Simulation summary

LaBrClI [Pm], +1.12% shear strain between [100] and [010] by DFT-HSE06 -> mean nearest-neighbour distance 3.076 Å, minimum first-shell coordination distance d_min of La 2.930 Å, maximum first-shell La–neighbour separation r_max 3.541 Å